Calculated properties

Crystal, Space group, Theory, Remark, Energy of mixing from MnAu8Cu2 and MnAg8Cu2 in the C2/m structure [meV/atom]
MnAg2Au6Cu2, "C2/m, no. 12", HISS, doubtful: it includes the strain energy of another functional's geometry, -16.25